Calculated properties

the reaction Ir(CH2CHCH2)3* → Ir(CH2CHCH2)2(CH2CCH2)* + H* on Ir(211) precovered with 7.7 O per nm², 1.82 nm² cell by optB88-vdW//rev-vdW-DF2 (remark: the same calculation in rev-vdW-DF2 missed its lab check on clean surfaces' barriers) → activation barrier relative to the adsorbed reactant 1.72 eV, E_TS relative to the gas-phase reactant -0.66 eV
the reaction (CH3)3CNH2* → CH3C(CH2)(CH3)NH2* + H* on Rh(111) precovered with 6.0 Cl per nm², 1.01 nm² cell by r²SCAN+rVV10//rev-vdW-DF2 (remark: the same calculation in rev-vdW-DF2 missed its lab check on clean surfaces' barriers; the barrier may be too high, as the path starts above the reactants' lowest state; the slab's lower magnetic state isn't used) → activation barrier relative to the adsorbed reactant 0.82 eV, TS energy shift, covered minus clean surface, gas-referenced 0.42 eV
the reaction CH3CH2OH* → CH3CHOH* + H* on Ru(0001) precovered with 1.9 chd per nm², 1.59 nm² cell, chd: 1,3-cyclohexadiene by r²SCAN+rVV10//rev-vdW-DF2 (remark: the same calculation in rev-vdW-DF2 missed its lab check on clean surfaces' barriers) → activation barrier relative to the adsorbed reactant 0.72 eV, activation barrier for the back reaction starting from separately adsorbed products 1.02 eV
the reaction SiHI2* → SiI2* + H* on Si/Ti-terminated Ti5Si3(0001) by RPBE//rev-vdW-DF2 (remark: the program warned about an electronic state) → activation barrier relative to the adsorbed reactant 0.47 eV
reaction TaBr* → Ta* + Br* on Al-terminated Al3Ta(110) precovered with 9.3 C per nm², periodic surface cell of 1.4 square nanometres by r²SCAN+rVV10//rev-vdW-DF2 (remark: the same calculation in rev-vdW-DF2 missed its lab check on clean surfaces' barriers; the surface itself rearranges; an adsorbed state may be short-lived; the layer has a lower arrangement that the search missed; the search may have missed a lower arrangement of the layer; may include a further rebuilding of the surface) → activation barrier relative to the adsorbed reactant 1.52 eV
bond-breaking step H2O* → OH* + hydrogen adatom on molybdenum (110) with a preadsorbed CH2CHCHCH2 density of 1.8 nm⁻², periodic surface cell of 1.12 square nanometres by RPBE//rev-vdW-DF2 (remark: the layer has a lower arrangement that the search missed) → activation barrier relative to the adsorbed reactant 0.50 eV, activation barrier for the back reaction starting from separately adsorbed products 1.68 eV, TS energy shift, covered minus clean surface, gas-referenced 0.09 eV
reaction CH4* → CH3* + H* on Si-terminated PtSi(011) (axes b < a < c) precovered with 3.8 CH3 per nm², periodic surface cell of 1.58 square nanometres by r²SCAN+rVV10//rev-vdW-DF2 (remark: the same calculation in rev-vdW-DF2 missed its lab check on clean surfaces' barriers) → activation barrier relative to the adsorbed reactant 1.34 eV, activation barrier for the back reaction starting from separately adsorbed products 2.58 eV, E_TS relative to the gas-phase reactant 1.16 eV, TS energy shift, covered minus clean surface, gas-referenced 0.18 eV
SiH3CH3* → CH3* + SiH3* step on Si-terminated CoSi2(111) already holding 3.6 CO* per nm², periodic surface cell of 1.12 square nanometres by r²SCAN+rVV10//rev-vdW-DF2 (remark: the same calculation in rev-vdW-DF2 missed its lab check on clean surfaces' barriers) → activation barrier relative to the adsorbed reactant 1.62 eV, activation barrier for the back reaction starting from separately adsorbed products 2.29 eV, E_TS relative to the gas-phase reactant 1.27 eV, TS energy shift, covered minus clean surface, gas-referenced -0.11 eV
AlH(CH3)2* dissociation to Al(CH3)2* and H* on the Al/Ni-terminated NiAl(110) surface with 22.4 preadsorbed Ni atoms per nm², periodic surface cell of 0.94 square nanometres by rev-vdW-DF2 (remark: this method missed its lab check on clean surfaces' barriers; the surface itself rearranges; the program warned about an electronic state; the layer rearranges into a higher form than its reference, and a lower one may exist; an adsorbed state may be short-lived; it may split as it lands) → activation barrier relative to the adsorbed reactant 0.10 eV
CH3CH2CH2_ad → CH3CHCH2_ad + H_ad on the (010) facet of ScSi terminated by both Sc and Si (axis lengths c < a < b) by RPBE//rev-vdW-DF2 → activation barrier relative to the adsorbed reactant 0.80 eV
splitting of CHCCHCH2CHC* into co-products CCHCH2CHC* and CH* on the (111) face of platinum by optB88-vdW//rev-vdW-DF2 (remark: the same calculation in rev-vdW-DF2 missed its lab check; the saddle has no imaginary mode on a rigid slab) → activation barrier relative to the adsorbed reactant 1.03 eV
CH2–H bond-breaking step CH3* → CH2* + H* on Al-terminated D023-ZrAl3(110) by rev-vdW-DF2 (remark: this method missed its lab check) → activation barrier relative to the adsorbed reactant 1.27 eV
reaction Al(CH3CH(CH2)CH3)(acac)* → Al(CH3CH(CH2)CH3)* + acac* on Al/Cu-terminated η2-CuAl(001) (axes b < c < a), acac: acetylacetonate by RPBE//rev-vdW-DF2 → activation barrier relative to the adsorbed reactant 1.30 eV
the reaction SiBr2* → SiBr* + Br* on Si-terminated ZrSi2(021) (axes c < a < b) by rev-vdW-DF2 (remark: this method missed its lab check) → activation barrier relative to the adsorbed reactant 0.14 eV, E_TS relative to the gas-phase reactant -2.24 eV
MoO2Cl2* → MoO2Cl* + Cl* on I-precovered, Si-terminated tetragonal MoSi2(112) (5.6 I/nm²), periodic surface cell of 1.24 square nanometres by r²SCAN+rVV10//rev-vdW-DF2 (remark: the same calculation in rev-vdW-DF2 missed its lab check on clean surfaces' barriers; the surface itself rearranges; the layer rearranges into a higher form than its reference, and a lower one may exist; the search may have missed a lower arrangement of the layer; only an estimate, as no saddle converged; further bonds break past the saddle) → activation barrier relative to the adsorbed reactant 0.56 eV, E_TS relative to the gas-phase reactant -1.58 eV, TS energy shift, covered minus clean surface, gas-referenced 1.69 eV
AlH(CH3)2F* → Al(CH3)2F* + H* on Al/Ru-terminated RuAl(110) by rev-vdW-DF2 (remark: this method missed its lab check; the saddle has no imaginary mode on a rigid slab; the saddle is mainly another motion than the bond's breaking) → activation barrier relative to the adsorbed reactant 0.00 eV
H atom transfer from adsorbed CH2CHC to the Si-terminated Mo5Si3(110) surface, leaving CHCHC* by RPBE//rev-vdW-DF2 → activation barrier relative to the adsorbed reactant 1.43 eV
AlH(CH3)2* → AlH(CH3)* + CH3* on Al-terminated Al3Ti(110) with 17.1 preadsorbed Al atoms/nm², periodic surface cell of 1.4 square nanometres by rev-vdW-DF2 (remark: this method missed its lab check on clean surfaces' barriers; the barrier may be too high, as the path starts above the reactants' lowest state) → activation barrier relative to the adsorbed reactant 0.38 eV, activation barrier for the back reaction starting from separately adsorbed products 0.21 eV, E_TS relative to the gas-phase reactant -0.81 eV
hydrogen loss from adsorbed SiH2CH2CHCH2 (SiH2CH2CHCH2* → SiHCH2CHCH2* + H*) on the Ni/Si-terminated NiSi(010) slab with bulk axes b < a < c by optB88-vdW//rev-vdW-DF2 (remark: the same calculation in rev-vdW-DF2 missed its lab check) → activation barrier relative to the adsorbed reactant 0.27 eV
reaction Co(Me-amd)2* → Co(CH3NC(CH3)NCH2)(Me-amd)* + H* on Co/Si-terminated CoSi(100) precovered with 2.6 Me-amd per nm², 1.56 nm² cell, Me-amd: N,N'-dimethylacetamidinate by optB88-vdW//rev-vdW-DF2 (remark: the same calculation in rev-vdW-DF2 missed its lab check on clean surfaces' barriers; the surface itself rearranges; the layer rearranges into a higher form than its reference, and a lower one may exist) → activation barrier relative to the adsorbed reactant 0.71 eV
the reaction CH3CCH2* → CH2CCH2* + H* on Hf/N-terminated HfN(100) by optB88-vdW//rev-vdW-DF2 (remark: the same calculation in rev-vdW-DF2 missed its lab check) → activation barrier relative to the adsorbed reactant 0.85 eV
reaction HfCp2Cl2* → Hf(cyclo[CCHCHCHCH])CpCl2* + H* on Si-terminated HfSi(210) (axes b < c < a) by RPBE//rev-vdW-DF2 → activation barrier relative to the adsorbed reactant 1.04 eV, E_TS relative to the gas-phase reactant 0.83 eV
dissociation of adsorbed SiBr(CH3)2 into adsorbed Si(CH3)2 and Br on W(110) by rev-vdW-DF2 (remark: this method missed its lab check) → activation barrier relative to the adsorbed reactant 0.03 eV
the reaction Si2H6* → SiH3SiH2* + H* on Ni-terminated δ-Ni2Si(100) (axes b < a < c) precovered with 5.7 Cl per nm², 1.05 nm² cell by optB88-vdW//rev-vdW-DF2 (remark: the same calculation in rev-vdW-DF2 missed its lab check on clean surfaces' barriers; the layer rearranges into a higher form than its reference, and a lower one may exist; it may split as it lands; the barrier may be too high, as the path starts above the reactants' lowest state; the saddle has no imaginary mode on a rigid slab) → activation barrier relative to the adsorbed reactant 0.66 eV